{"compound": "an O vacancy near the interface of orthorhombic Hf0.5Zr0.5O2(100) on amorphous Al2O3", "system": "0.0 Å into the amorphous Al2O3 from interface 1", "method": "DFT (r2SCAN)", "remark": "one site in one model; a lower structure may be missing; the same calculation in HSE06 missed its lab check", "thermodynamic transition level (+2/+1) with respect to the valence band maximum of orthorhombic Hf0.5Zr0.5O2 [eV]": 3.41}
{"compound": "an O vacancy with added 2 H near the interface of orthorhombic Hf0.5Zr0.5O2(100) on amorphous SiO2", "system": "1.8 Å into the orthorhombic Hf0.5Zr0.5O2 from interface 1", "method": "hybrid DFT (HSE06)", "remark": "one site in one model; this method missed its lab check", "thermodynamic transition level (0/-1) with respect to the valence band maximum of orthorhombic Hf0.5Zr0.5O2 [eV]": 5.13, "thermodynamic transition level (0/-2) with respect to the valence band maximum of orthorhombic Hf0.5Zr0.5O2 [eV]": 5.13, "thermodynamic transition level (-1/-2) with respect to the valence band maximum of orthorhombic Hf0.5Zr0.5O2 [eV]": 5.13}